First-principles data

Within optB88-vdW//rev-vdW-DF2, the reaction BH3* → BH2* + H* on Rh(211) precovered with 1.7 acac per nm² (1.78 nm² cell, acac: acetylacetonate) (remark: the same calculation in rev-vdW-DF2 missed its lab check on clean surfaces' barriers) is found to have an intrinsic activation energy of the surface step, from the adsorbed reactant of 0.17 eV.

Within DFT-r2SCAN, Cu at the Hf position in tetragonal hafnium(IV) silicate (No. 141) (charge -3, atom: Hf with 8 O at 2.00 to 2.37 Å, 3.5 Å from the defect) is found to have a net Bader charge on Hf in the ground state of 2.73 e.

the reaction Ru(cymene)(chd)* → Ru(chd)* + cymene* on Ru(0001) precovered with 5.0 H per nm² (1.59 nm² cell, chd: 1,3-cyclohexadiene, cymene: p-cymene) was studied in harmonic transition-state theory on r2SCAN+rVV10//rev-vdW-DF2 (remark: the same calculation in rev-vdW-DF2 missed its lab check on clean surfaces' barriers; the search may have missed a lower arrangement of the layer; DFT didn't follow the whole path; may be too fast, as any rise to the separated fragments isn't counted), where its base-10 logarithm of the forward reaction rate constant in s⁻¹ at 200 °C equals 2.0, its base-10 logarithm of the forward reaction rate constant in s⁻¹ at 300 °C equals 3.9 and its base-10 logarithm of the forward reaction rate constant in s⁻¹ at 400 °C equals 5.3.

Within harmonic transition-state theory on r2SCAN+rVV10//rev-vdW-DF2, the surface reaction MoO2Br2_ads → MoOBr2_ads + O_ads on Mo(321) with 12.6 × 10¹⁴ cm⁻² of preadsorbed NH (supercell area of 1.11 nm²) (remark: the same calculation in rev-vdW-DF2 missed its lab check on clean surfaces' barriers; it may split as it lands; a ligand has nearly left the adsorbed molecule; the barrier may be far too high, as the top wasn't joined to the reactant; no saddle, as the path falls straight to the products; may be too fast, as any rise to the separated fragments isn't counted) is found to have a base-10 logarithm of the forward reaction rate constant in s⁻¹ at 200 °C of 4.1, a base-10 logarithm of the forward reaction rate constant in s⁻¹ at 300 °C of 5.5 and a base-10 logarithm of the forward reaction rate constant in s⁻¹ at 400 °C of 6.5.

The ligand transfer F* + TiCl4 → Cl* + TiFCl3, which hands Cl to a top In atom (originally bonded to 3 O and 3 F) on fluorine-terminated bixbyite-type In2O3(111) with a F surface density of 3.4 nm⁻² (1.78 nm² supercell) was studied in r2SCAN+rVV10 (remark: the saddle may be that of another motion), where its transition-state Bader charge of the reacting In atom equals 1.97 e, its transition-state Bader charge of the reacting F atom equals -0.77 e, its transition-state Bader charge of the reacting Ti atom equals 2.12 e and its transition-state Bader charge of the reacting Cl atom equals -0.57 e.

wet-chemical oxidation of the Ge–Ge bond in the germanium model Ge(OH)F2-GeH3 with aqueous H2O2 as the oxidant (3 further explicit waters, etchant at 1 mol/L, a second alternative to the lowest path found, multistep oxidation) was studied in PBE0-D3(BJ)/SMD//B3LYP-D4 (remark: this method missed its lab check; ωB97M-V's barriers for Ge and SiGe are far above those from measured etch rates), where its Δ‡G at 25 °C (greatest increase from the reactants or any preceding local minimum) equals 106.8 kJ/mol.

Ge on Si's site next to interstitial Cu in diamond cubic Si (Fd-3m) (charge 0, spin 1/2, about C2v symmetry, nucleus: Cu with 9 Si at 2.42 to 2.76 Å and 1 Ge at 2.79 Å, part of the defect and with the most spin) was studied in PBEsol on HSE06 geometries (remark: not checked against measurements; probably depends on the cell's size), where its CQ(⁶³Cu) equals 0.90 MHz.

interstitial O near the a-SiO2/a-InGaZnO4 interface (model 2) (within the a-InGaZnO4 film, 4.0 Å away from interface no. 2, (2 In, 1 Zn)-coordinated at net charge +1, (2 In, 1 Zn)-coordinated at net charge -2) was studied in HISS (remark: one site in one model; the defect moves or rebonds away from this site; the same calculation in HSE06 missed its lab check), where its thermodynamic transition level ε(+1/0) relative to the valence band maximum of amorphous InGaZnO4 equals 1.67 eV.

Within HISS, Sn at the Si position complexed with a Si vacancy in alpha-quartz silicon(IV) oxide (M_tot = 0 μ_B at q = -2, M_tot = 1 μ_B at q = -3) (remark: the same atoms are lower as another defect; a lower electronic state was found; it has rearranged away from the named sites; one charge is never the lowest (negative U); an unsure charge correction; other motions may carry the capture; one vibration describes it poorly; the carrier changes its orbital on the way; from an extrapolated curve; such barriers missed their lab check, and real ones can be far lower) is found to have a Marcus barrier for hole capture in charge state -3 of 0.34 eV.

The band of the Al-Cl stretch of Cl bonded to Al and Ir (one mode per cell) at the reacting site after the step AlCl3 → AlCl2* + Cl* on Ir(111) with no preadsorbed species (1.0 nm² surface cell) was studied in r2SCAN+rVV10 (remark: the product may have lower forms), where its mean bond length ⟨r⟩ of the stretching bonds equals 2.230 Å, its Cartesian IFC between the bonded atoms in the bond direction equals 6.9 eV/Å² and its relative weight of the specified vibration in the band equals 79 %.

Within RPBE//rev-vdW-DF2, SiH2Cl2* → SiHCl2* + H* on the Si-terminated Mo3Si(110) surface with 3.0 CO/nm² preadsorbed (supercell area of 1.35 nm²) is found to have an ETS − E(separately adsorbed products) of 0.00 eV, a saddle-point energy with respect to the gaseous reactant of -0.45 eV and a ΔΔE_TS (covered − clean, each vs. gas phase) of 0.17 eV.

The removal of one surface atom as CH4(g) on initially bare 4H-SiC(11-20), after adsorbing 11.2 H per nm² (1.07 nm² cell) was studied in HSE06//r2SCAN+rVV10 (remark: not checked against measurements; an upper bound), where its lowest removal energy found among the sites, with any ligands supplied by the surface equals 4.54 eV.

A Zn atom (bonded to 4 O; 3.98 Å from the defect) at an O vacancy holding two H (charge 0; as two H on metals; the missing O was bonded to 1 Ga and 3 Zn; nearest metals Ga at 1.7 Å, Zn at 2.2 Å, Zn at 2.4 Å, Zn at 2.5 Å and Zn at 3.3 Å) in a-GaZnO (Ga:Zn = 1:2) was studied in HSE06 on r2SCAN geometries (remark: such values missed their lab check; a learned potential made the glass; includes a lasting rearrangement of the glass; the sign means little, as η is near 1), where its ⁶⁷Zn C_Q equals 12.3 MHz.

Within LAK on r2SCAN geometries, a Ga atom (neighbours O at 1.81, 1.81, 1.91 and 2.00 Å; nearest metal In at 2.85 Å; 2.14 Å from the defect) at an O vacancy (charge +2; the missing O was bonded to 2 In and 1 Ga; nearest metals Ga at 2.1 Å, In at 2.4 Å, In at 2.4 Å, Zn at 2.9 Å and In at 3.5 Å) in amorphous multicomponent oxide with In, Ga and Zn cations in a mole ratio of 10:1:1 (remark: such values missed their lab check; a learned potential made the glass; the sign means little, as η is near 1) is found to have a gallium-71 quadrupolar coupling C_Q of 39.3 MHz and an asymmetry parameter η of the electric field gradient tensor of 0.97.

the saddle point for the gas-phase BCl2NH2 + NH3 → BCl(NH2)2 + HCl protonolysis reaction (via the spin-singlet route) was studied in ωB97X-D3(BJ), where its distance between the H and Cl atoms of the bond being made equals 1.82 Å and its Mayer bond order of the incipient H···Cl bond equals 0.34.

Within r2SCAN+rVV10, HfO2 in the polar orthorhombic Pca2_1 structure with Ca replacing 3.12% of the cations and O vacancies on 1.56% (compensating) and 1.56% (uncompensated) of the O sites (fully relaxed (zero stress), one Hf31CaO62 SQS realization, single ferroelectric domain, Voigt axes 1 ∥ long lattice vector and 3 ∥ P counted from fluorite) (remark: not checked against measurements) is found to have a stiffness tensor element c44 of 92 GPa, a stiffness tensor element c55 of 89 GPa and a stiffness tensor element c66 of 126 GPa.

An O atom (bonded to 4 Zn; 2.82 Å from the defect) at interstitial H (charge -1; as H on metal; nearest metals Zn at 1.6 Å, Zn at 1.8 Å, Zn at 3.0 Å, Zn at 3.0 Å and Zn at 3.2 Å) in a-GaZnO (Ga:Zn = 1:5) was studied in DFT-r2SCAN (remark: such values missed their lab check; a learned potential made the glass; usually not the lowest form at this charge), where its electric quadrupole coupling constant C_Q of the O-17 nucleus equals -3.08 MHz and its asymmetry parameter η of the electric field gradient tensor equals 0.12.

HfS2, P-3m1 phase, with 5.56% of S replaced by Br (1.7 × 10^21 cm^-3) (bulk layered compound, periodic impurities in the neutral charge state, lattice vectors from r2SCAN+rVV10 before doping, SOC off) was studied in TASK on r2SCAN+rVV10 geometries (remark: not checked against measurements), where its EF − EC (undoped host with the same number of electrons in jellium) equals 0.189 eV.

the reaction SiF3I* → SiF2I* + F* on Si-terminated HfSi(210) (axes b < c < a) was studied in harmonic transition-state theory on RPBE//rev-vdW-DF2 (remark: only an estimate, as no saddle converged), where its base-10 logarithm of the forward reaction rate constant in s⁻¹ at 200 °C equals 4.2, its base-10 logarithm of the forward reaction rate constant in s⁻¹ at 300 °C equals 5.5, its base-10 logarithm of the forward reaction rate constant in s⁻¹ at 400 °C equals 6.4, its base-10 logarithm of the per-site reverse rate constant in s⁻¹ at 300 °C and unit coverages equals -4.7 and its log₁₀ of the surface reaction probability per collision from the gas phase at 300 °C equals -10.5.

Within DD-PBE0 on HSE06 geometries, F on O's site next to Mg on Ga's site in beta-Ga2O3 (C2/m) (charge +1, spin 1/2, on the O site with 3 Ga at a mean 1.91 Å and the Ga site with 6 O at a mean 2.00 Å, about C1 symmetry, nucleus: Ga with 4 O at 1.80 to 1.92 Å, 1.92 Å from the atom with the most spin) (remark: the isotropic part lacks core polarization) is found to have an isotropic hf interaction constant a of ⁶⁹Ga of -75.7 MHz and an axial hyperfine coupling constant b of ⁶⁹Ga (with A∥ = a + 2b) of 2.25 MHz.

Within rev-vdW-DF2, the band of the antisymmetric N-C stretch of CH2 bonded to C and N (mixed with the rock of CH3 bonded to C; one mode per cell) at the reacting site before the step O-H* + O-SiH2(NEt2)* → (O)2SiH2* + HNEt2 (earlier: SiH2(NEt2)2 binds at O-H and loses NEt2 as HNEt2) on amorphous InGaZnO4 with 6.9 OH/nm² (1.2 nm² surface cell) (remark: one small patch, and a learned potential made the glass) is found to have a mean bond length ⟨r⟩ of the stretching bonds of 1.478 Å.

Within rev-vdW-DF2, Al(N(CH3)2)(CH3)2 on Al-terminated D0_23 ZrAl3(110) (remark: some starts fell apart, so it may be short-lived) is found to have a ZPE change on adsorption of 0.04 eV, a total net Bader charge summed over the adsorbate atoms of -0.98 e, an adsorption-induced work function change at a coverage of one adsorbate per 1.47 nm² of -0.43 eV and a top harmonic vibrational frequency of the adsorbed species of 3008 cm⁻¹.

A surface Hf atom (bonded to 6 O, and to C of the adsorbate; 0.7 Å below the adsorbate-free surface's top heavy atom) beside the adsorbed product of the step GaEt3 → GaEt2* + Et* on bare monoclinic HfO2(-111) (coverage 0.76 per nm²) was studied in r2SCAN ΔSCF on r2SCAN+rVV10 geometries (remark: its lab check passed, but had no case like this; the product may have lower forms; less sure for a transition metal in a compound), where its binding energy offset of the hafnium 4f7/2 photoemission peak from the substrate's own peak equals -0.48 eV, its Hf 4f7/2 CLS in the initial-state approximation, relative to the substrate peak equals -0.51 eV and its core-hole screening contribution to the Hf 4f7/2 BE shift relative to the substrate signal equals 0.03 eV.

the reaction CH3CHCH2* → CH2CHCH2* + H* on Si-terminated IrSi(011) (axes b < a < c) precovered with 5.1 Cl per nm² (supercell area of 1.57 nm²) was studied in r2SCAN+rVV10//rev-vdW-DF2 (remark: the same calculation in rev-vdW-DF2 missed its lab check on clean surfaces' barriers; the layer rearranges into a higher form than its reference, and a lower one may exist; any barrier to entering the layer is left out), where its saddle-point energy with respect to the gaseous reactant equals -0.21 eV.

Rh at the Sn position in cassiterite (tin(IV) oxide) (charge 0, spin 1/2, about D2h symmetry) was studied in r2SCAN on HSE06 geometries, where its total net spin on oxygen atoms equals 0.35 electrons, its total net spin on rhodium atoms equals 0.65 electrons and its total net spin on tin atoms equals -0.01 electrons.

Within ωB97M-V/SMD//B3LYP-D4, the second transition state in the aqueous oxidation of the Ge-Ge bond of Ge(GeH3)2(OH)-GeH3 (a cluster model of germanium) by H2O2 with HF (3 further explicit waters, etchant at 1 mol/L, its parts already together, multistep oxidation; at this point: Ge-O forms, Ge-Ge breaks, O-O breaks and H transfer) is found to have a Ge-Ge Wiberg bond order (bond to the leaving group) of 0.72, an intrinsic atomic orbital (IAO) charge on the Ge center of 0.52 e and an IAO-derived partial atomic charge on the Ge being displaced of 0.34 e.

Within DFT-r2SCAN, an O atom (bonded to 3 In and 1 Ga; 3.69 Å from the defect) at interstitial H (charge +1; as a hydroxyl; nearest metals Ga at 2.3 Å, In at 2.4 Å, In at 2.6 Å, Ga at 2.7 Å and In at 2.9 Å) in a-InGaO (In:Ga = 1:2) (remark: not checked against measurements; a learned potential made the glass; without the cell's charged background, about 0.2 eV higher per unit of positive charge; with the core hole its sign may differ) is found to have an initial-state O 1s core-level shift (CLS) from the mean O binding energy in the defect-free film of 0.36 eV and an initial-state oxygen 1s core-electron binding energy minus that of the same atom without the defect of -0.07 eV.

ZrS2 under ZrSSe (Se-Zr-S from the bottom), AbC CaB-stacked bilayer (stacking sequence read from the bottom up, capital letters denote anions, lattice-matched by strain) was studied in HSE06-D3(BJ) on r2SCAN+rVV10 geometries (remark: not checked against measurements; sensitive to the layer spacing, which this method didn't relax), where its interlayer sliding energy measured from the AbC AbC registry equals 125.92 meV per unit cell.

the gas-phase reaction Ag(hfac)(CNMe) → Ag(hfac) + CNMe (CNMe: methyl isocyanide, hfac: hexafluoroacetylacetonato) was studied in a collision-limit estimate on ωB97M-V//PBE0-D3(BJ) (remark: not checked against measurements), where its upper bound on log10(k∞/s⁻¹) at 200 °C equals 2.6.

Se on O's site in Zn2SnO4 (P4122) (on the 8d site with 3 Zn + 1 Sn neighbours at a mean 2.04 Å, in the growth that favours it most, with chemical potentials relative to the elements of 0 eV for Se and -1.58 eV for O) was studied in r2SCAN with HSE06 band edges (remark: not checked against measurements), where its formation energy at the VBM for charge state +2 equals -0.38 eV, its formation energy at the VBM for charge state +1 equals 0.68 eV, its formation energy at the VBM for charge state 0 equals 2.17 eV and its formation energy ΔEf with the Fermi level at the center of the bandgap equals 2.17 eV.

the reaction Si3H8* → SiH3SiHSiH3* + H* on Si-terminated CoSi2(111) precovered with 9.0 Cl per nm² (1.12 nm² cell) was studied in optB88-vdW//rev-vdW-DF2 (remark: the same calculation in rev-vdW-DF2 missed its lab check on clean surfaces' barriers; the surface itself rearranges; the layer rearranges into a higher form than its reference, and a lower one may exist; may include a further rebuilding of the surface), where its intrinsic activation energy of the surface step, from the adsorbed reactant equals 2.28 eV, its ETS − E(separately adsorbed products) equals 1.01 eV and its saddle-point energy with respect to the gaseous reactant equals 1.76 eV.

Within HSE06-D3(BJ)//r2SCAN+rVV10 with a ωB97M-V cluster correction, the etch step (*N)SiF3 + HF(g) + HF(g) → *NH + HF(g) + SiF4(g) (HF breaking the last Si-N back bond, with a second HF as the proton's relay; once the site has reacted with 2 HF; the site also has a dative bond to *NH2) on amorphous Si3N4 with 4.3 NH2 and 4.3 NH per nm² (at the Si that starts bonded to F at 1.61, F at 1.61, F at 1.63, N at 1.73 and N at 2.15 Å, whose 1.73 Å bond breaks, 1.16 nm² cell) (remark: not checked against measurements; its edge-sharing tetrahedra may be unusually reactive; one patch of a glass that a learned potential made; one site of one small amorphous model; the surface is metastable, as it has a lower form) is found to have a reaction energy ΔEr (free reactants → free products) of -0.39 eV.